When SnSi$_{6}$C$_{3}$ (space group #8) (under +5.4% shear between [100] and [010]) is calculated with PW91, the calculated energy band gap is 0.00 eV. Experiment gives ZnS (P63mc) a band gap of 3.85 eV (4H). When 4H-ZnS is calculated with mBJ, the calculated energy band gap is 3.80 eV.